Computed values

| Compound | Case | Method | e²qQ/h of ²⁷Al [MHz] | Spin density integrated over the atom's Voronoi cell [electrons] |
|---|---|---|---|---|
| α-Al2O3 | pair made of a substitutional carbon impurity at the oxygen site and an oxygen vacancy, charge -1, spin 1/2, about C1 symmetry, nucleus: Al with 5 O at 1.86 to 1.97 Å, with the most spin | DD-PBE0 on HSE06 geometries | 4.08 | 0.290 |